## Tl-Bi compound TlBi (P4/mmm, tetragonal)
HSE06 results
density of states within about 0.4 eV of the Fermi level: 0.413 states/eV per atom

## NbV3Ni8 (Immm)
HSE06 results
density of states within about 0.4 eV of the Fermi level: 0.364 states/eV per atom